DFT results

Crystal	Symmetry	System	Functional	Result
Ga2MgSiP4	I-42m	-	r2SCAN	lowest ω_opt(Γ) (< 0 if imaginary) 119.3 cm-1; mean electronic dielectric constant ε∞ 8.709; κl,avg (300 K) 30.19 W/(m K); lattice contribution to the thermal conductivity normal to the c axis at 300 K 31.26 W/(m K); κL along the c axis at 300 K 28.07 W/(m K); directionally averaged lattice thermal conductivity at 300 K without isotope scattering 30.86 W/(m K)
SiH3Cl	Cmc21	at 4 GPa	PET-OMAD-S+D3(BJ) (machine-learned potential)	lowest ω_opt(Γ) (< 0 if imaginary) 76.79 cm-1